DFT results

Task: estimate the r2SCAN+D3(BJ) result for Se (C2/c) (remark: doubtful: it relaxed to a cell whose proportions differ from the given one's by over 8%).
Answer: conduction-band effective mass 0.22 m_e

Task: estimate the DFT-PBEsol result for Zn2SiO4 (R-3).
Answer: conduction-band effective mass 0.37 m_e

Q: What does r2SCAN+D3(BJ) give for a sheet of Ga4In2Te3Se3 (Cm) (1 layer)?
A: The conduction-band effective mass is 0.26 m_e.

Task: estimate the DFT-PBEsol result for HfTl2Cl4IBr (Cm).
Answer: conduction-band effective mass 1.44 m_e

Q: What does rev-vdW-DF2 give for ScLuS2Br2 (Pmm2) (remark: doubtful)?
A: The conduction-band effective mass is 1.66 m_e.

Task: estimate the HLE16 result for Ir2As2TeSe (P2_1).
Answer: conduction-band effective mass 0.33 m_e

Q: What does HSEsol give for Zn4CdSe4Te (Imm2)?
A: The conduction-band effective mass is 0.11 m_e.

Q: What does SCAN+rVV10 give for Ga2Al2NP3 (P3m1)?
A: The conduction-band effective mass is 0.19 m_e.

Task: estimate the DFT (r2SCAN) result for Li4La3SbO8 (I4mm).
Answer: conduction-band effective mass 0.66 m_e

Task: estimate the hybrid DFT (HSE06) result for CuKSi2 (P4/mmm).
Answer: conduction-band effective mass 0.49 m_e

Q: What does TASK give for SnTeS4 (Pmn21) (remark: doubtful)?
A: The conduction-band effective mass is 0.50 m_e.

Q: What does r2SCAN+rVV10 give for a sheet of AsP5 (Cm) (3 layers)?
A: The conduction-band effective mass is 0.20 m_e.

Q: What does DFT (r2SCAN) give for AgLiCs2BrCl3 (Pmm2)?
A: The conduction-band effective mass is 0.39 m_e.

Q: What does DFT-PBEsol give for Ba3Se2Po (P-3m1)?
A: The conduction-band effective mass is 0.38 m_e.

Q: What does DFT (r2SCAN) give for a sheet of InScTe3 (Cmc2_1) (1 layer)?
A: The conduction-band effective mass is 0.32 m_e.

Task: estimate the hybrid DFT (HSE06) result for Sn2TiZrZn2O10 (Cm) (remark: doubtful).
Answer: conduction-band effective mass 0.66 m_e

Task: estimate the hybrid DFT (HSE06) result for Be2Si2As3P (Pm) (remark: doubtful).
Answer: conduction-band effective mass 0.31 m_e

Task: estimate the rVV10 result for a sheet of AlGaSeS (P3m1) (4 layers).
Answer: conduction-band effective mass 0.50 m_e

Q: What does TASK give for a sheet of CdAt2 (R-3m) (1 layer)?
A: The conduction-band effective mass is 0.46 m_e.

Q: What does rVV10 give for a sheet of HgCa2I4 (R-3m) (2 layers)?
A: The conduction-band effective mass is 0.57 m_e.

Task: estimate the DFT-PBEsol result for Ag2CuSc3Se6 (P-31m) (remark: doubtful: the gap is so narrow that the bands may be inverted).
Answer: conduction-band effective mass 0.35 m_e

Task: estimate the DFT (LDA) result for SnMgNa2Se4 (I-4).
Answer: conduction-band effective mass 0.22 m_e

Q: What does HSE12 give for Zn4CdSSe4 (I-4m2)?
A: The conduction-band effective mass is 0.14 m_e.

Q: What does PBEsol+D3(BJ) give for Mg2GeSiO6 (P2_1/c)?
A: The conduction-band effective mass is 0.46 m_e.

Q: What does r2SCAN+D3(BJ) give for YAsS4 (P-1)?
A: The conduction-band effective mass is 0.76 m_e.

Task: estimate the hybrid DFT (HSE06) result for germylpotassium (KGeH3) (P2_1/m) (remark: doubtful).
Answer: conduction-band effective mass 0.61 m_e

Task: estimate the r2SCAN+D3(BJ) result for aluminium trichloride (AlCl3) (R-3).
Answer: conduction-band effective mass 1.24 m_e

Q: What does MS1 give for PtSnZrSe4S2 (Cm)?
A: The conduction-band effective mass is 0.82 m_e.

Task: estimate the DFT-PBEsol result for RhIr3P8 (P1).
Answer: conduction-band effective mass 1.07 m_e

Task: estimate the DFT (r2SCAN) result for cesium lead iodide dibromide (CsPbIBr2) (Pmn2_1).
Answer: conduction-band effective mass 0.70 m_e

Q: What does MS-PBEl give for KIrS2 (P-3m1)?
A: The conduction-band effective mass is 0.46 m_e.

Q: What does r2SCAN-L give for Ga2Al2InBP6 (Cm)?
A: The conduction-band effective mass is 0.23 m_e.